DFT results

Q: What does RPBE give for W diffusion along the Rh(111)/Si-terminated 3C-SiC(111) coincidence interface (commensurate 4:3 interface supercell, rotated 30°, SiC strained 0.7%/0.7%) (remark: the same calculation in r2SCAN missed its lab check; an idealized interface)?
A: The migration barrier of the pair of substitutional W and a vacancy on Rh sites (along [-101]) is 2.25 eV and the migration barrier of the pair of substitutional W and a vacancy on Rh sites (along [1-21]) is 2.25 eV.